* a-SiO$_2$ functionalized with OH at 4.1 groups/nm², C atom (in C4H12N, which has no bond to the surface; bonded to 3 H and C; 2.6 Å above the adsorbate-free surface's top heavy atom) of reacted HNEt2 (turned into C4H12N (with H from the slab, with no bond to the surface)), surface coverage 0.69 nm⁻²: PBEsol ΔSCF on r2SCAN+rVV10 geometries (remark: its lab check passed, but had no case like this; one small patch, and a learned potential made the glass; the surface is metastable, as it has a lower form; other products may be lower) C 1s core ionization energy (relative to the vacuum level of the surface with no adsorbate, calibrated using one experimental peak) 291.28 eV